Simulation summary

## PbWO4 (I41/amd, No. 141), compare: structure
PBEsol against the same structure results
E − E_ref (PBEsol, ref: lower-energy structure in the trial report): 44 meV/atom